Ca5Si2As6 (No. 55) by r2SCAN shifted to the HSE06 gap → theoretical onset above band gap 0.45 eV, onset of direct absorption at 10 per μm 2.28 eV, direct absorption at 589 nm 6.7 per μm, efficiency of an ideal solar cell 0.5 μm thick by direct absorption 17.2 %
BiSb3S6 (No. 11) by r2SCAN+rVV10 shifted to the HSE06 gap → theoretical onset above band gap 0.37 eV, onset of direct absorption at 10 per μm 2.42 eV, direct absorption at 589 nm 3.4 per μm, efficiency of an ideal solar cell 0.5 μm thick by direct absorption 21.6 %
PbCaSr (No. 62) by r2SCAN shifted to the HSE06 gap → theoretical onset above band gap 0.27 eV, onset of direct absorption at 10 per μm 1.45 eV, direct absorption at 589 nm 71 per μm, efficiency of an ideal solar cell 0.5 μm thick by direct absorption 17.5 %
K7O2ICl2 (I4/mmm) by r2SCAN+rVV10 shifted to the HSE06 gap → theoretical onset above band gap 0.21 eV, onset of direct absorption at 10 per μm 5.55 eV, direct absorption at 589 nm 0.00 per μm, efficiency of an ideal solar cell 0.5 μm thick by direct absorption 14.1 %
Rh2S2BrCl (Cm) by r2SCAN+rVV10 shifted to the HSE06 gap → theoretical onset above band gap 0.29 eV, onset of direct absorption at 10 per μm 2.64 eV, direct absorption at 589 nm 0.56 per μm, efficiency of an ideal solar cell 0.5 μm thick by direct absorption 17.9 %
MoUO5 (No. 15) by r2SCAN+U shifted to the HSE06 gap → theoretical onset above band gap 0.07 eV, onset of direct absorption at 10 per μm 0.85 eV, efficiency of an ideal solar cell 0.5 μm thick by direct absorption 21.3 %
MoSbO5 (No. 14) by r2SCAN+U shifted to the HSE06 gap → theoretical onset above band gap 0.10 eV, onset of direct absorption at 10 per μm 3.84 eV, direct absorption at 589 nm 0.00 per μm, efficiency of an ideal solar cell 0.5 μm thick by direct absorption 12.7 %
MoNa3Br7 (No. 8) by r2SCAN+U+rVV10 shifted to the HSE06 gap → theoretical onset above band gap 0.01 eV, onset of direct absorption at 10 per μm 1.84 eV, direct absorption at 589 nm 3.5 per μm, efficiency of an ideal solar cell 0.5 μm thick by direct absorption 31.1 %
HgNdCsTe3 (No. 63) by r2SCAN+rVV10 shifted to the HSE06 gap (remark: 4f levels left out) → theoretical onset above band gap 0.18 eV, onset of direct absorption at 10 per μm 2.59 eV, direct absorption at 589 nm 3.3 per μm, efficiency of an ideal solar cell 0.5 μm thick by direct absorption 23.7 %
PuUCl6 (No. 148) by r2SCAN+U shifted to the HSE06 gap → theoretical onset above band gap 0.03 eV, onset of direct absorption at 10 per μm 1.75 eV, direct absorption at 589 nm 0.00 per μm, efficiency of an ideal solar cell 0.5 μm thick by direct absorption 10.3 %
CuLuCaSeS2 (No. 63) by r2SCAN shifted to the HSE06 gap → theoretical onset above band gap 0.75 eV, onset of direct absorption at 10 per μm 3.84 eV, direct absorption at 589 nm 0.00 per μm, efficiency of an ideal solar cell 0.5 μm thick by direct absorption 8.0 %
Ag3YSe3 (No. 162) by r2SCAN shifted to the HSE06 gap → theoretical onset above band gap 0.09 eV, onset of direct absorption at 10 per μm 2.65 eV, direct absorption at 589 nm 6.4 per μm, efficiency of an ideal solar cell 0.5 μm thick by direct absorption 28.0 %